According to PET-OMat-S (machine-learned potential), Fe4Co3PdB4 (Amm2, No. 38) has a lowest optical phonon at the zone centre (negative if imaginary) of 126.0 cm⁻¹.
At the CHGNet 0.3.0 (machine-learned potential) level, Ba3ScMn2O9 (P-3m1) (remark: not the ground state) shows a lowest optical phonon at the zone centre (negative if imaginary) of 59.08 cm⁻¹.
At the PET-OMat-S (machine-learned potential) level, EuPt4Ag (F-43m, No. 216) (remark: not the ground state) shows a lowest optical phonon at the zone centre (negative if imaginary) of 46.54 cm⁻¹.
According to MACE-MPA-0 (machine-learned potential), BaAl2NbO6 (I-42m) has a lowest optical phonon at the zone centre (negative if imaginary) of -285.3 cm⁻¹.
According to PET-OMAD-S (machine-learned potential), SrCuGa (P63/mmc) has a lowest optical phonon at the zone centre (negative if imaginary) of 67.18 cm⁻¹.
According to rVV10, C12H12N2Te2 (P-1, No. 2) (at 2 gigapascals) has a lowest optical phonon at the zone centre (negative if imaginary) of 51.61 cm⁻¹.
At the r2SCAN+D3(BJ) level, CS14 (R-3m) (at 1.5 GPa) shows a lowest optical phonon at the zone centre (negative if imaginary) of 36.37 cm⁻¹.
According to MACE-MPA-0 (machine-learned potential), Ba4IrS6 (R-3c) has a lowest optical phonon at the zone centre (negative if imaginary) of 36.96 cm⁻¹.
At the PET-MAD-S 1.6+D3(BJ) (machine-learned potential) level, C10H8BF2N2 (P-1, No. 2) shows a lowest optical phonon at the zone centre (negative if imaginary) of 34.50 cm⁻¹.
At the PBEsol level, Gd2Cu2In (P4/mbm) shows a lowest optical phonon at the zone centre (negative if imaginary) of 69.55 cm⁻¹.
At the MACE-MPA-0 (machine-learned potential) level, LaNi4Sb2 (R-3m, No. 166) shows a lowest optical phonon at the zone centre (negative if imaginary) of 55.91 cm⁻¹.
According to PBEsol, Pd6Te (R-3m, No. 166) has a lowest optical phonon at the zone centre (negative if imaginary) of 77.26 cm⁻¹, a reflectance at 589 nm of 61.04 %, a refractive index at 589 nm of 2.416, an extinction coefficient at 589 nm of 3.624, a refractive index at 193 nm of 1.531 and an extinction coefficient at 193 nm of 1.742.
At the PBEsol level, PtCuSn6 (R-3, No. 148) shows a lowest optical phonon at the zone centre (negative if imaginary) of 37.03 cm⁻¹.
According to SevenNet-l3i5 (machine-learned potential), SnReF6 (R-3, No. 148) has a lowest optical phonon at the zone centre (negative if imaginary) of 49.29 cm⁻¹.
At the SevenNet-0 (machine-learned potential) level, Hg4GeSTe4 (I4mm, No. 107) shows a lowest optical phonon at the zone centre (negative if imaginary) of -43.51 cm⁻¹.
At the PET-OMat-S (machine-learned potential) level, Ba2NiI (P2_1/m, No. 11) shows a lowest optical phonon at the zone centre (negative if imaginary) of 18.70 cm⁻¹.
According to PBEsol, Sc5Ru4In (P4/mmm, No. 123) has a lowest optical phonon at the zone centre (negative if imaginary) of 49.98 cm⁻¹.
At the r2SCAN level, Cu3TeS3F (R3m, No. 160) shows a lowest optical phonon at the zone centre (negative if imaginary) of 39.45 cm⁻¹.
At the MACE-MPA-0 (machine-learned potential) level, Ba2AuN (R-3m, No. 166) shows a lowest optical phonon at the zone centre (negative if imaginary) of 53.52 cm⁻¹.
According to Stillinger-Weber (force field), Zn4SSeTe2 (P-4m2, No. 115) has a lowest optical phonon at the zone centre (negative if imaginary) of 66.22 cm⁻¹.
At the PET-OMat-S (machine-learned potential) level, CaPtPd2 (P4/mmm) shows a lowest optical phonon at the zone centre (negative if imaginary) of 104.8 cm⁻¹.
At the PBEsol level, cubic antiperovskite Ba3SnO shows a lowest optical phonon at the zone centre (negative if imaginary) of 39.26 cm⁻¹.
At the PET-OMAD-S (machine-learned potential) level, Cu4Sn2SeSTe4 (Cm) shows a lowest optical phonon at the zone centre (negative if imaginary) of 32.48 cm⁻¹.
At the SevenNet-0 (machine-learned potential) level, Li2CdSn (F-43m) shows a lowest optical phonon at the zone centre (negative if imaginary) of 100.4 cm⁻¹.